compound, system, method, remark, ¹⁷O QCC (C_Q) [MHz], EFG tensor asymmetry
a-InGaZnO₄ (cooling rate 270 K/ps), "O atom (bonded to 3 In and 1 Zn; 2.56 Å from the defect) at an O vacancy holding two H (charge +2; as one H on metal and a hydroxyl; the missing O was bonded to 1 In, 1 Ga and 2 Zn; nearest metals Ga at 1.8 Å, Zn at 2.1 Å, In at 2.3 Å, Zn at 2.5 Å and Zn at 3.3 Å)", DFT-r2SCAN, such values missed their lab check; a learned potential made the glass, 1.90, 0.57